We ran PBE0-D3(BJ)//ωB97X-D3(BJ) on the ionizing electron–molecule collision e + Ru(PH₃) → PH₃ + Ru⁺ + 2e in the gas phase (remark: not checked against measurements; a species has a lower, rearranged form; an atom's spin-orbit lowering may be too small) and found that its thermochemical threshold energy at 0 K is 8.40 eV.
When the gas-phase dissociative electron attachment e⁻ + Si(nBu)F2 → Si(nBu)F + F⁻ is calculated with B2GP-PLYP-D3(BJ)//ωB97X-D3(BJ) (remark: not checked against measurements), the thermochemical threshold energy at 0 K is 1.87 eV.
We ran PBE0-D3(BJ)//ωB97X-D3(BJ) on the gas-phase dissociative ionization e⁻ + InF3(PMe3) → InF2(PMe3)⁺ + F + 2 e⁻ (remark: not checked against measurements) and found that its thermochemical threshold energy at 0 K is 11.23 eV.
We ran r2SCAN-D4//ωB97X-D3(BJ) on the reaction LaF₃(g) + e⁻ → LaF₂⁻(g) + F(g) (remark: not checked against measurements) and found that its thermochemical threshold energy at 0 K is 5.92 eV.